{"compound": "La2GaTe", "space_group": "Cmcm, No. 63", "method": "PBEsol", "density of states within about 0.2 eV of the Fermi level [states/eV per atom]": 0.804, "shear modulus (Hill average) [GPa]": 28.10, "Young's modulus (Hill average) [GPa]": 72.23, "Poisson's ratio (Hill average)": 0.285, "longitudinal speed of sound in a polycrystal [km/s]": 3.780, "transverse speed of sound in a polycrystal [km/s]": 2.072}
{"compound": "In2AsN", "space_group": "P4/mmm, No. 123", "method": "r2SCAN+SOC", "density of states within about 0.2 eV of the Fermi level [states/eV per atom]": 0.429, "mean Fermi velocity [10⁵ m/s]": 5.004}
{"compound": "K4PtP2S8", "space_group": "P-1, No. 2", "method": "MACE-MPA-0+D3(BJ) (machine-learned potential)", "lowest optical phonon at the zone centre (negative if imaginary) [cm⁻¹]": 39.82}
{"compound": "WTlOI4", "space_group": "C2/m, No. 12", "method": "HSE06", "remark": "doubtful: it includes the strain energy of another functional's geometry", "formation energy [eV per atom]": -0.7}
{"compound": "ScBiO3", "space_group": "Cc", "method": "PBEsol", "lattice constant a [Å]": 9.826, "lattice constant b [Å]": 5.782, "lattice constant c [Å]": 10.01, "density [g/cm³]": 7.440, "mean distance to the nearest neighbour [Å]": 2.103, "β of the conventional cell [°]": 108.5}
{"compound": "Lu5Co4Cu", "space_group": "P4/mmm, No. 123", "method": "PET-OMat-S (machine-learned potential)", "formation energy [eV per atom]": -0.3}
{"compound": "Sc3OsRuAu", "space_group": "I4/mmm, No. 139", "method": "r²SCAN", "volume [Å³ per atom]": 17}
{"compound": "Ti4O5", "space_group": "I4/m, No. 87", "method": "GFN1-xTB (tight binding)", "volume [Å³ per atom]": 10}
{"compound": "TaCu3", "space_group": "P4/mmm, No. 123", "method": "PET-OMat-S (machine-learned potential)", "remark": "doubtful", "formation energy [eV per atom]": 0.4}
{"compound": "ZrAuIn", "space_group": "F-43m, No. 216", "system": "biaxially strained by -2.25% in the (111) plane", "method": "PBEsol on HSE06 bands with spin–orbit coupling", "electron mobility at 300 K (mean over directions) [cm²/(V s)]": 519.5, "electron mobility at 300 K (in the strained plane, on average) [cm²/(V s)]": 491.6, "electron mobility at 300 K (normal to the strained plane) [cm²/(V s)]": 575.4, "hole mobility at 300 K (mean over directions) [cm²/(V s)]": 202.6, "hole mobility at 300 K (in the strained plane, on average) [cm²/(V s)]": 268.6}
{"compound": "Al3NAs2", "space_group": "I-4m2, No. 119", "method": "AM05", "volume [Å³ per atom]": 18}
{"compound": "Ti5Ir", "space_group": "Cmmm, No. 65", "method": "r²SCAN", "density [g/cm³]": 7.378, "mean distance to the nearest neighbour [Å]": 2.688, "lattice constant a [Å]": 4.495, "lattice constant b [Å]": 13.97, "lattice constant c [Å]": 3.093, "mean distance from the Ir site to its 8 nearest neighbours [Å]": 2.681}
{"compound": "BiSbAlS4Br", "space_group": "Cm, No. 8", "system": "-2.4% (001) biaxial strain, out-of-plane dimension fixed", "method": "r2SCAN+D3(BJ)-ATM", "calculated smallest direct gap [eV]": 1.982}
{"compound": "Sc4Ga5Si3", "space_group": "Cm, No. 8", "method": "LDA", "density of states within about 0.4 eV of the Fermi level [states/eV per atom]": 0.552}
{"compound": "Ca6TiO8", "space_group": "Fm-3m", "method": "PET-OMat-S (machine-learned potential)", "bulk modulus [GPa]": 104}
{"compound": "InGa3PSb2As", "space_group": "Pmm2, No. 25", "system": "-1% axial strain in the [001] direction", "method": "LDA", "energy relative to the unstrained cell [meV/atom]": 0.517, "uniaxial stress, positive in tension [GPa]": -0.646}
{"compound": "YScCSe", "space_group": "P63mc, No. 186", "method": "PBEsol", "remark": "doubtful", "resistivity from phonons at 300 K (in the basal plane) [μΩ cm]": 81.63, "resistivity from phonons at 300 K (along c) [μΩ cm]": 169.9, "electron-phonon coupling constant λ": 0.195, "electrons' mean free path at 300 K [nm]": 10.05}
{"compound": "Ti2Mo2Se5Te3", "space_group": "P3m1, No. 156", "system": "biaxially strained by +1% in the (0001) plane", "method": "SCAN", "density of states within about 0.4 eV of the Fermi level [states/eV per atom]": 0.299}
{"compound": "Cs2SnBrI3", "space_group": "Immm", "method": "PBEsol", "electron effective mass [electron masses]": 0.13}
{"compound": "Mo3Mn", "space_group": "Cmmm, No. 65", "method": "PBEsol", "calculated band gap [eV]": 0.0}
{"compound": "ScLi2Sb", "space_group": "P4/mmm, No. 123", "method": "r²SCAN", "volume [Å³ per atom]": 20}
{"compound": "Ba2Nb2O7", "space_group": "C2/m, No. 12", "method": "r²SCAN", "lowest optical phonon at the zone centre (negative if imaginary) [cm⁻¹]": 56.26, "mean lattice thermal conductivity at 300 K [W/(m K)]": 1.892, "mean lattice thermal conductivity at 300 K with a single isotope of each element [W/(m K)]": 1.893}
{"compound": "B2CTe", "space_group": "I-42d, No. 122", "method": "MACE-MPA-0 (machine-learned potential)", "elastic constant C44 [GPa]": 140.1, "Poisson's ratio (Hill average)": 0.245, "longitudinal speed of sound in a polycrystal [km/s]": 7.487, "transverse speed of sound in a polycrystal [km/s]": 4.353, "elastic Debye temperature [K]": 630.0}
{"compound": "Au2P2Se3S", "space_group": "Cm, No. 8", "method": "rVV10", "remark": "doubtful: the cell and its end members may not have kept one structure", "energy of mixing from AuPS2 and AuPSe2 in the Pm structure [meV/atom]": 14.95}